Simulation summary

We ran PBEsol + Landauer transport on W substituting for Co at the Σ3 (112)[1-10] symmetric tilt grain boundary in fluorite CoSi2 (2.89 solute atoms per nm²) (remark: the same calculation in r2SCAN missed its lab check on pure metals' clean boundaries; the solute changed the boundary's structure; may not be converged) and found that its solute contribution to the specific grain boundary resistance is 1.1 fΩ m², its specific resistance is 2.71 fΩ m², its mean probability of electron backscattering at the interface is 68.9 % and its area-normalised Landauer conductance, G/A is 0.2544 ×10¹⁵ S/m².